Calculated properties

Zn3MgSe4 (P-43m, No. 215), S atom occupying a Se lattice site, an ordered alloy by HSE06 -> only stable charge state 0.00 e
InAl3P4 (P-43m), N on P's site, an ordered alloy by r2SCAN with HSE06 band edges -> only stable charge state 0.00 e
luzonite AlGa3As4, In atom occupying a Ga lattice site, an ordered alloy by DD-RSH-CAM -> only stable charge state 0.00 e
BiSbTe3 (P2/m, No. 10), O atom occupying a Te lattice site, an ordered alloy, on the 2n site with 1 Sb + 2 Bi neighbours at a mean 3.04 Å by HSE06 (remark: a lower state may be missing; this method missed its lab check) -> only stable charge state 0.00 e
B1 PbSe, Zn atom occupying a Pb lattice site by r2SCAN+rVV10 with HSE06 band edges (remark: this method missed its lab check) -> only stable charge state 0.00 e
Ge4Se3S (P-1, No. 2), Si atom occupying a Ge lattice site, an ordered alloy, on the 2i site with 1 S + 2 Se neighbours at a mean 2.53 Å by r2SCAN+rVV10 with HSE06 band edges -> only stable charge state 0.00 e
Al4Sb3As (P-43m), P on As's site, an ordered alloy by DD-RSH-CAM -> only stable charge state 0.00 e